First-principles data

According to r²SCAN, a neutral N vacancy (VN) (site 3 of 3) in PbN3Cl (space group P2_1/m, monoclinic) (simulation box of 40 atoms) has a total spin magnetic moment of the cell of 1 Bohr magnetons and a largest local magnetic moment (spin contribution) of 0.159 Bohr magnetons.
At the r²SCAN level, a Sn-for-In substitution (SnIn) (site 1 of 4) in In4Al3PAs6 (space group R3m, rhombohedral) (site fraction 1/12) (remark: doubtful) shows an energy of substitution of 1.36 eV.
At the GGA-PBEsol level, NiTaO4 (space group I4_1md, tetragonal) shows a cell parameter a of 6.561 Å and a unit-cell parameter c of 5.833 Å.
According to HSE, a neutral Ti-on-Bi antisite (TiBi) in Ti2Pd2GaBi (space group I-42d, tetragonal) (simulation box of 24 atoms) has a calculated width of the largest electronic gap close to EF of 0.477 eV and a calculated energy gap between occupied and unoccupied states of 0.000 eV.
At the SG4 level, Ta3Mo3C4 (space group P4mm, tetragonal) (remark: doubtful: it includes the strain energy of another functional's geometry) shows a ΔHf of -0.36 eV/atom.
At the HISS level, a (110) slab of Pt3Cu (space group P4/mmm, tetragonal) (d_slab = 9.7 Å) (remark: doubtful: it includes the strain energy of another functional's geometry) shows an E_surf of 1.97 J m⁻².
According to r²SCAN, a neutral Te vacancy (site 2 of 5) in Cd5ZnSTe5 (space group Pmm2) (24-atom cell, from the pure elements) has a formation energy of 2.85 eV.
According to HSE, GaAl5As4Sb2 (space group Cm, monoclinic) has a calculated VBM–CBM gap of 0.40 eV.
According to r2SCAN+D3(BJ)-ATM+SOC, Sr4SnP (space group P4/mmm) (remark: doubtful: it includes the strain energy of another functional's geometry) has a ΔHf of -0.87 eV/atom.
At the PBEsol+SOC level, a (110) slab of YNpSb2 (space group P4/mmm, tetragonal) (d_slab = 6.1 Å) shows a workfunction of 4.07 eV.
According to GGA-PBEsol, ullmannite-type IrBiSe has a ΔHf of -0.26 eV/atom.
According to HSE, a (010) slab of Ba2N2At (space group C2/c, monoclinic) (d_slab = 6.6 Å) has a calculated VBM–CBM gap of 0.00 eV.
According to GGA-PBEsol, Hf substituting for Sc in ScRuGa5 (space group P4/mmm) (1 in 4) has an energy of substitution of 0.52 eV.
According to HSE12s, a (100) slab of Pt2PdB (space group Cmcm, orthorhombic) (d_slab = 5.1 Å) has a calculated VBM–CBM gap of 0.00 eV.
At the r2SCAN+SOC level, Ta substituting for In in L12 Pt3In (space group Pm-3m) (1 in 8) shows a D(E) averaged from about 0.4 eV below to about 0.4 eV above EF of 0.571 states/eV per atom.
According to HSE, a Pb-for-Al substitution (PbAl) in Y2Cu3Zn4Al (space group P-4m2, tetragonal) (site fraction 1/4) has a D(E) averaged from about 0.4 eV below to about 0.4 eV above EF of 0.444 states/eV per atom.
At the rMS-RPBEl level, a (010) slab of Ti2GaSi3 (space group Amm2, orthorhombic) (d_slab = 5.3 Å) (remark: doubtful: it includes the strain energy of another functional's geometry) shows an E_surf of 2.14 J m⁻².
At the r²SCAN level, Ba5Bi2P (space group P-1, triclinic) shows a D(E) averaged from about 0.4 eV below to about 0.4 eV above EF of 0.565 states/eV per atom.
At the PBEsol+DMFT level, the (100) surface of Pt4Ni3Ga (space group I4/mmm) (3.8 Å film) shows a largest local d moment surviving at long times in the paramagnet of 0.745 Bohr magnetons, a highest instantaneous on-site magnetic moment of the d electrons of 1.075 Bohr magnetons and a quasiparticle mass renormalization of 2.331.
According to r²SCAN, a (010) slab of Y6Rh5Pd (space group Cmmm, orthorhombic) (d_slab = 14.4 Å) has a D(E) averaged from about 0.2 eV below to about 0.2 eV above EF of 0.530 states/eV per atom.
According to GGA-PBEsol, a (11-20) slab of RuCo3Cu (space group R3m, rhombohedral) (d_slab = 3.8 Å) has an E_surf of 2.69 J m⁻².
At the HSE level, a (010) slab of Nb5Ge (space group Cmmm, orthorhombic) (d_slab = 20.3 Å) shows a calculated VBM–CBM gap of 0.00 eV.
According to r2SCAN+rVV10, a Co-for-Ni substitution (CoNi) (site 1 of 3) in MnFe5Ni6 (space group P4/mmm, tetragonal) (8.33% Co-doped) has a D(E) averaged from about 0.4 eV below to about 0.4 eV above EF of 0.672 states/eV per atom, an electron spin polarization in an energy window around EF of -58.57 %, a total spin magnetic moment of the cell of 45.62 Bohr magnetons and a largest local magnetic moment (spin contribution) of 3.665 Bohr magnetons.
According to r²SCAN, a neutral P vacancy (VP) (site 3 of 4) in ordered In0.25Al0.75P (space group R3m, rhombohedral) (simulation box of 32 atoms) (remark: doubtful: the moment doesn't fit the electron count, so bands are partly filled on this k-mesh) has a calculated energy gap between occupied and unoccupied states of 0.000 eV.
According to r2SCAN+rVV10, AlInB8P6Sb4 (space group Pm, monoclinic) has a harmonic average of the effective mass of holes over crystal directions of 0.288 m_0, a median of the energy distribution of optical transitions of 5.068 eV and a ΔE_mix vs. R3m InB4P3Sb2 and R3m AlB4P3Sb2 of -2.643 meV per atom.
At the r²SCAN level, Ni4AuSn (space group C2/m, monoclinic) shows a D(E) averaged from about 0.4 eV below to about 0.4 eV above EF of 1.158 states/eV per atom.
At the r²SCAN level, InTaO4 (space group C2) shows an average distance from Ta to its 5 nearest neighbors of 1.974 Å.
At the GGA-PBEsol level, IrRhGe4 (space group I4_1/amd, tetragonal) shows a ΔHf of -0.30 eV/atom.
According to LDA, Ca4BiTe2I (space group I4/mmm, tetragonal) has a calculated width of the largest electronic gap close to EF of 1.014 eV and a calculated energy gap between occupied and unoccupied states of 1.014 eV.
According to rev-vdW-DF2, Cu substituting for Fe in Co2FeSi (space group Fm-3m) (1 in 8) has a D(E) averaged from about 0.4 eV below to about 0.4 eV above EF of 0.982 states/eV per atom, an electron spin polarization in an energy window around EF of -59.22 %, a total spin magnetic moment of the cell of 38.32 Bohr magnetons and a largest local magnetic moment (spin contribution) of 2.724 Bohr magnetons.
At the GGA-PBEsol level, a (110) slab of La2AuGe (space group Fm-3m, cubic) (d_slab = 10.5 Å) shows a calculated VBM–CBM gap of 0.00 eV.
At the r²SCAN level, the (110) surface of Mg2Pd3Zn (space group P4/mmm) (8.4 Å film) (remark: doubtful) shows a D(E) averaged from about 0.2 eV below to about 0.2 eV above EF of 0.347 states/eV per atom.